DFT results

Compound & Symmetry & Case & Theory & Remark & Energy difference ΔE with respect to the P4/mmm arrangement having 33% dissimilar-atom pairs [meV atom⁻¹] \\
\hline
BaSrHf2O6 & P4/mmm & P4/mmm order with 67% unlike pairs & r2SCAN+rVV10 & doubtful: it includes the strain energy of another functional's geometry & 1.950 \\
tetragonal Hf₂MnCo & I4/mmm & - & SevenNet-l3i5 (machine-learned potential) & - & 32.29 \\